Computed values

Calculations on PdPt3Ge2Si2 in Pm with r²SCAN (remark: doubtful: it includes the strain energy of another functional's geometry) yield an energy of mixing from Pt2GeSi and Pd2GeSi in the Pmc21 structure of -5.205 meV/atom.